Computed values

DFT-HSE06 gives HgScAu2Si2 (P-6m2) (+1.5% biaxial strain in the (0001) plane) a density of states N(E) averaged over approximately E_F ± 0.2 eV of 0.264 states/eV per atom and an average in-plane stress (tensile positive) of 2.751 GPa. DFT-r2SCAN gives cubic GaCdRhIr (F-43m, no. 216) a density of states N(E) averaged over approximately E_F ± 0.2 eV of 0.285 states/eV per atom and a Fermi velocity averaged over the Fermi surface of 8.053 10⁵ m/s. DFT-r2SCAN gives hexagonal Rh5Mo (P-62m, no. 189) (fixed MoPd5 cell) a density of states N(E) averaged over approximately E_F ± 0.2 eV of 1.179 states/eV per atom, a ħω_p (directional average) of 5.006 eV, a free-carrier plasma energy in the ab plane of 4.450 eV, a bare c-axis plasma frequency ω_p,c of 5.965 eV, a product of resistivity and electron mean free path, averaged over directions of 7.865 10⁻¹⁶ Ω m² and a ρ_0λ within the basal plane of 10.57 10⁻¹⁶ Ω m². SCAN predicts that tetragonal NiAuMn (I4mm, no. 107) (remark: not the ground state) has a density of states N(E) averaged over approximately E_F ± 0.2 eV of 0.501 states/eV per atom, a Fermi velocity averaged over the Fermi surface of 4.730 10⁵ m/s, a degree of spin polarisation around E_F of -36.78 % and a maximum site-projected spin moment of 3.878 μB. DFT-PBEsol predicts that orthorhombic CeBr2I (Cmcm, no. 63) (fixed AcBr2I cell) has a density of states N(E) averaged over approximately E_F ± 0.2 eV of 2.094 states/eV per atom, a degree of spin polarisation around E_F of 100 % and a maximum site-projected spin moment of 1.008 μB. SOGGA predicts that rhombohedral Ti2N (R-3m, no. 166) (fixed Mo2N cell) has a density of states N(E) averaged over approximately E_F ± 0.2 eV of 0.901 states/eV per atom, a Fermi velocity averaged over the Fermi surface of 2.701 10⁵ m/s, a ħω_p (directional average) of 4.346 eV, a free-carrier plasma energy in the ab plane of 4.215 eV, a bare c-axis plasma frequency ω_p,c of 4.596 eV and a product of resistivity and electron mean free path, averaged over directions of 8.391 10⁻¹⁶ Ω m². DFT-r2SCAN gives orthorhombic AlGaNiRu (Pmmm, no. 47) a density of states N(E) averaged over approximately E_F ± 0.2 eV of 0.269 states/eV per atom, a Fermi velocity averaged over the Fermi surface of 5.636 10⁵ m/s, a ħω_p (directional average) of 4.834 eV and a product of resistivity and electron mean free path, averaged over directions of 16.81 10⁻¹⁶ Ω m². DFT (LDA) gives orthorhombic Si2Ge3C (Imm2, no. 44) (under biaxial strain of +1% in the (001) plane) a density of states N(E) averaged over approximately E_F ± 0.2 eV of 0.042 states/eV per atom. DFT-HSE06 gives trigonal Ga2InAsSb2 (P3m1, no. 156) a density of states N(E) averaged over approximately E_F ± 0.2 eV of 0.042 states/eV per atom. DFT (LDA) predicts that tetragonal Sn2Ga2SrBa (P4mm, no. 99) has a density of states N(E) averaged over approximately E_F ± 0.2 eV of 0.689 states/eV per atom. DFT-PBEsol gives orthorhombic RuHf3N4 (Cmmm, no. 65) (fixed Hf3TiN4 cell) a density of states N(E) averaged over approximately E_F ± 0.2 eV of 0.608 states/eV per atom. mBEEF predicts that cubic Sn2Rh (Fm-3m, no. 225) has a density of states N(E) averaged over approximately E_F ± 0.2 eV of 0.362 states/eV per atom and a Fermi velocity averaged over the Fermi surface of 8.919 10⁵ m/s. rVV10 gives monoclinic NiPd3Fe2 (C2/m, no. 12) a density of states N(E) averaged over approximately E_F ± 0.2 eV of 0.905 states/eV per atom, a degree of spin polarisation around E_F of -68.91 % and a maximum site-projected spin moment of 2.953 μB. r²SCAN+rVV10 predicts that hexagonal PdAu3 (P63/mmc, no. 194) (fixed Au3Cu cell) has a density of states N(E) averaged over approximately E_F ± 0.2 eV of 0.282 states/eV per atom. DFT-r2SCAN predicts that cubic SnMn (P213, no. 198) (fixed MnGe cell) has a density of states N(E) averaged over approximately E_F ± 0.2 eV of 0.388 states/eV per atom, a degree of spin polarisation around E_F of -28.61 % and a maximum site-projected spin moment of 2.474 μB. r²SCAN+SOC gives tetragonal Zr2HfCN2 (I4mm, no. 107) a density of states N(E) averaged over approximately E_F ± 0.2 eV of 0.250 states/eV per atom.